HSE06 with spin–orbit coupling run on beta-lithium orthotantalate in C2/c, no. 15, p-type transport finished: maximum S²σ/τ at 300 K = 15 ×10¹⁰ W/(m K² s), maximum S²σ/τ at 600 K = 23 ×10¹⁰ W/(m K² s), maximum S²σ/τ at 900 K = 25 ×10¹⁰ W/(m K² s)
r2SCAN+U run on GeMnO6Pt in P-31c, no. 163 finished: bulk modulus of elasticity = 180 GPa
r2SCAN with spin–orbit coupling run on V-Mn-Ir compound V6Mn5Ir in Immm, no. 71 finished: orbital moment per Ir atom (M ∥ c) = 0.093 μB, orbital magnetic moment of iridium with spins along the a axis = 0.094 μB
HSE06 run on interstitial Cl at the SiO2/Si(111) interface, abrupt model, at a coverage of 1.95 × 10¹⁴ atoms cm⁻² (remark: another sort of site lies lower; energies inside the insulator are largely the cost of charging the slab; a lone dopant may differ; an idealized interface; this method failed its lab check) finished: E_rel of an interstitial in bulk Si vs. the main interface site = 1.85 eV, energy difference, interfacial interstitial minus principal interface site = 0.00 eV, ΔE_site (O-substitutional, at interface, main interface site = 0) = -0.88 eV
r2SCAN run on V-Rh-Pd-Au compound VRhPdAu in P4mm, no. 99, Mössbauer hyperfine parameters of 197Au finished: quadrupole splitting (QS) at the Au site = 0.49 mm/s, principal component of the electric field gradient at the gold site = 4.66 ×10²¹ V/m², (V_xx − V_yy)/V_zz at the Au site = 0.00
r2SCAN run on Ba-Pt-In compound BaPt2In2 in I4/mmm, no. 139 finished: principal component of the electric field gradient at the platinum site = 18.6 ×10²¹ V/m², (V_xx − V_yy)/V_zz at the Pt site = 0.00
r2SCAN with spin–orbit coupling run on Mn-Al compound MnAl3 in Pmmn, no. 59 finished: magneto-crystalline anisotropy energy density K_MCA = 0.034 MJ/m³, magnetic anisotropy ΔE = 0.012 meV per magnetic atom
r2SCAN with spin–orbit coupling run on Mn-Zn compound MnZn6 in Fm-3m, no. 225 finished: orbital moment per Mn atom (M ∥ c) = 0.010 μB, orbital moment per Zn atom (M ∥ c) = -0.002 μB, orbital magnetic moment of manganese with spins along the a axis = 0.008 μB, orbital magnetic moment of zinc with spins along the a axis = -0.001 μB
r2SCAN run on BaAuIn2Ga in I4mm finished: magnitude of C_Q(Au) = 118 MHz, highest Au NQR frequency = 59.2 MHz
r2SCAN with spin–orbit coupling run on Y-Hf-Fe compound YHfFe10 in Pmmm, no. 47 finished: orbital moment per Y atom (M ∥ c) = -0.006 μB, orbital moment per Hf atom (M ∥ c) = -0.055 μB, orbital magnetic moment of yttrium with spins along the b axis = -0.005 μB, orbital magnetic moment of hafnium with spins along the b axis = -0.056 μB
r2SCAN+rVV10 run on rhombohedral BiAlO3(11-20) covered by tetragonal TiAl(101) finished: interface dipole = 1.11 eV
r2SCAN with spin–orbit coupling run on ordered Hf0.25Zr0.75Fe2 in R3m, no. 160 finished: orbital magnetic moment of hafnium with spins along the a axis = -0.037 μB
r2SCAN+rVV10 with HSE06 band edges run on HfSiS/BiOI monolayer junction (remark: this method failed a lab check: a barrier's change between two contacts, against spectra) finished: n-type SBH = -0.106 eV
r2SCAN+U+rVV10 shifted to the HSE06 gap run on V2AtCl5 in Pm finished: direct absorption coefficient at 589 nm = 6.7 per μm
r2SCAN run on KLiCuF6 (potassium lithium copper fluoride) in C2/m, no. 12 finished: electron mass parallel to the a-axis = 1.2 m0, out-of-plane (⊥ ab) electron effective mass m* = 38 m0
r2SCAN run on SiC in F-43m, Mn migration by the interstitial mechanism, 3C, charge +1 (remark: only the highest hops were relaxed with spin polarisation; At the saddle of hop 1, ⟨S²⟩ is above 1, so a quintet or higher spin is mixed in too; At the saddle of hop 1 the triplet is lower still, by 0.15 eV, so the defect may change its spin there; Yamaguchi's spin projection, with the triplet's ⟨S²⟩ of 2.58, would put the pure singlet at the saddle of hop 1 at roughly 3.7 eV; If the spin changes on the way, to 4 unpaired electrons, the barrier in r2SCAN could be as low as 2.45 eV; If the spin changes on the way, to 2 unpaired electrons, the barrier in r2SCAN in the smaller cell could be as low as 3.25 eV) finished: migration energy along at least the [0 1 -1] direction = 3.45 eV
r2SCAN with spin–orbit coupling run on Fe3Si in Immm finished: orbital magnetic moment of silicon with spins along the b axis = -0.002 μB, orbital moment per Si atom (M ∥ c) = -0.001 μB
r2SCAN with spin–orbit coupling run on CrMn6Ge6 (chromium manganese germanide) in P6/mmm, no. 191 finished: magneto-crystalline anisotropy energy density K_MCA = 0.35 MJ/m³, magnetic anisotropy ΔE = 0.057 meV per magnetic atom, magnetic anisotropy field H_K = 1.4 T, magnetic hardness parameter = 1.05, theoretical (BH)_max = 79 kJ/m³
r2SCAN+U run on Mn2Ni3O24P6V in P1, no. 1 finished: principal component of the electric field gradient at the vanadium site = -5.60 ×10²¹ V/m², (V_xx − V_yy)/V_zz at the V site = 0.40, magnitude of C_Q(V) = 7.05 MHz, highest V NQR frequency = 1.48 MHz
r2SCAN run on La-Rh-Pt-Ga compound La2RhPt4Ga3 in P-4m2, no. 115 finished: (V_xx − V_yy)/V_zz at the La site = 0.25
r2SCAN with HSE06 band edges run on strontium titanate in Imma, no. 74, Cl substitutional on O (Cl_O), 8g site at (0.25, 0.51, 0.25), under growth conditions most favorable to the defect (remark: further charges may be stable; By its imaginary polar vibration the perfect crystal would distort at 0 K, and these numbers are for the undistorted form) finished: midgap formation energy = 0.81 eV
r2SCAN run on CeGa6 in P4/nbm finished: Ga 4p PDOS per atom integrated over occupied states = 2.0, normalized first moment of the occupied Ga 4p projected density of states about E_F = -3.63 eV
r2SCAN run on Sc-Zr-Co compound Sc5ZrCo4 in P4/mmm, no. 123 finished: Young's modulus E = 136 GPa, universal elastic anisotropy index = 0.01
r2SCAN with spin–orbit coupling run on Al2CrO5 (aluminum chromium oxide) in C2/c, no. 15 finished: magneto-crystalline anisotropy energy density K_MCA = 0.27 MJ/m³, magnetic anisotropy ΔE = 0.12 meV per magnetic atom, magnetic anisotropy field H_K = 2.1 T, magnetic hardness parameter = 1.80, theoretical (BH)_max = 21 kJ/m³
r2SCAN+U run on EuPt4B in P6/mmm finished: Curie-Weiss temperature θ_CW = 36 K
r2SCAN with spin–orbit coupling run on TiTaFe4 in P-3m1 finished: magneto-crystalline anisotropy energy density K_MCA = -3.10 MJ/m³, magnetic anisotropy ΔE = -0.39 meV per magnetic atom
r2SCAN with spin–orbit coupling run on KFeF4 in Pnma finished: magneto-crystalline anisotropy energy density K_MCA = 0.059 MJ/m³, magnetic anisotropy ΔE = 0.033 meV per magnetic atom
r2SCAN run on Tl2IrF6 (thallium iridium fluoride) in P-3m1, no. 164 finished: size of the spin moment per iridium atom with spin-orbit interaction included = 0.06 μB
r2SCAN run on Y3Rh2IrSn3 in P-62m, 193Ir Mössbauer spectrum finished: quadrupole splitting (QS) at the Ir site = 1.07 mm/s, principal component of the electric field gradient at the iridium site = 6.91 ×10²¹ V/m², (V_xx − V_yy)/V_zz at the Ir site = 0.00
r2SCAN with spin–orbit coupling run on Ag2GeIn2Se6 in Cc, no. 9, p-type transport (remark: The undoped crystal's own electrons and holes change the coefficient by 10 μV/K or more up to 10¹⁹ per cm³ at 900 K, and the second set's often at heavier doping and lower temperature too. Those values, of which some even have their sign reversed, hang on the gap, and on giving electrons and holes the same relaxation time. r2SCAN usually makes a gap too narrow. HSE06 gives these bands a gap of 1.34 eV) finished: maximum S²σ/τ at 300 K = 6.0 ×10¹⁰ W/(m K² s), maximum S²σ/τ at 600 K = 15 ×10¹⁰ W/(m K² s), maximum S²σ/τ at 900 K = 23 ×10¹⁰ W/(m K² s)
r2SCAN+rVV10 run on C9H5F3Hg in P212121 finished: average net Bader charge per C atom = 0.13 e, average net Bader charge per H atom = 0.04 e
r2SCAN run on La-Ni-Ir compound LaNi2Ir in R3m, no. 160, Mössbauer hyperfine parameters of 193Ir finished: quadrupole splitting (QS) at the Ir site = 4.73 mm/s, principal component of the electric field gradient at the iridium site = 30.7 ×10²¹ V/m², (V_xx − V_yy)/V_zz at the Ir site = 0.00